{"formula": "hydrogen-terminated silicon (110) with one Si-H bond per top-layer atom", "case": "etch step (*Si)(*SiH)2Si• + Cl2(g) → (*Si)(*SiH)2SiCl + Cl(g) (the dangling bond taking Cl from Cl2), cell area 1.25 nm²", "xc": "rev-vdW-DF2//r²SCAN+rVV10", "remark": "not checked against measurements; without the halogen atom's spin-orbit coupling", "E_ads = E(surface + reactant) − E(surface) − E(reactant) [eV]": -0.30}
{"formula": "monoclinic ZrO2", "sg": "P21/c", "case": "Cl on O's site next to Ta on Zr's site, charge 0, spin 1, on the O site with 3 Zr at a mean 2.09 Å, about C1 symmetry, nucleus: O with 3 Zr at 2.14 to 2.29 Å and 1 Ta at 2.22 Å, 2.22 Å from the atom with the most spin", "xc": "HSE06", "¹⁷O Fermi contact term [MHz]": 1.07, "A_dip(¹⁷O) (A∥ = A_iso + 2A_dip) [MHz]": 1.93, "¹⁷O quadrupolar coupling constant CQ [MHz]": -1.80, "nuclear quadrupole coupling asymmetry η": 0.16, "Voronoi atomic spin population ρ [electrons]": 0.065, "Np↑ − Np↓ in the atom's PAW sphere [electrons]": 0.011}
{"formula": "AlN (wurtzite), In content 8.33% and Lu content 8.33% of cation sites", "case": "unstressed, one Al40In4Lu4N48 SQS, uniform polarity inversion across the flat-layer hexagonal state", "xc": "HSE06 on r²SCAN+rVV10 geometries", "calculated electronic band gap (at the transition state) [eV]": 3.7}
{"formula": "Si_3≡Si• plus O near the Si(001) interface with nitrided SiO2", "case": "1.4 Å from interface 1 on the Si side", "xc": "HISS", "remark": "one site in one model; the site was built around H, so may be tight; a lower structure may be missing; the passivant also bonds to other atoms; the defect moves or rebonds away from this site; not checked against measurements", "binding energy of O relative to a free O atom (positive if bound), charge state +1 before and after binding [eV]": 6.22, "binding energy of O relative to a free O atom (positive if bound), charge state 0 before and after binding [eV]": 5.79, "O detachment energy to a free atom (electron chemical potential at the Si valence band top, positive if bound) [eV]": 6.22, "Eb vs. free O atom (EF at Si midgap, positive if bound) [eV]": 5.79}
{"formula": "hydrogen-terminated diamond (111) surface with one H on each surface C", "case": "band of the antisymmetric Si-C stretch of CH3 bonded to Si (2 modes per cell) at the reacting site after the step C-H* + SiMe3(NMe2) → C-SiMe3* + HNMe2, 0.9 nm² surface cell", "xc": "PBEsol", "remark": "the product may have lower forms", "mean bond distance of the stretching bonds [angstrom]": 1.902}
{"formula": "reaction of Sn(CH3)4 with PH3 to form Sn(CH3)3(PH2) and CH4 in the gas phase", "xc": "ωB97X-D3(BJ)", "entropy of reaction at 298 K and 1 bar [J/(mol K)]": 8.5, "ZPE contribution to the enthalpy of reaction [kJ/mol]": 6.1}
{"formula": "surface dissociation step CH3CH(CH3)NCCH3* + * → CH3CH(CH2)NCCH3* + H* on Co/Si-terminated CoSi2(110)", "xc": "optB88-vdW//rev-vdW-DF2", "remark": "the same calculation in rev-vdW-DF2 missed its lab check", "activation energy from the adsorbed reactant [eV]": 0.96}
{"formula": "H2O* → OH* + H* on acac-precovered Ru(0001) (2.5 acac/nm²)", "case": "1.59 nm² cell, acac: acetylacetonate", "xc": "RPBE//rev-vdW-DF2", "remark": "the clean surface's cell may differ in width", "transition-state energy relative to that on the clean surface, both referenced to the gas phase [eV]": -0.06}